HSE06 ΔSCF on r²SCAN geometries gives a substitutional phosphorus impurity at the sulfur site in 2H-MoS2 (2H polytype, at the measured lattice, charge -1, atom: Mo with 5 S at 2.39 to 2.41 Å and 1 P at 2.44 Å, 2.4 Å from the defect) (remark: such values missed their lab check, which had only other elements) a core-level Mo 3d binding-energy shift (relative to the perfect crystal) of -0.74 eV.